Crystal  Symmetry  Theory  Cell volume per atom [Å³/atom]
Nb10SeO3  Amm2  HSE06+D3(BJ)  15.3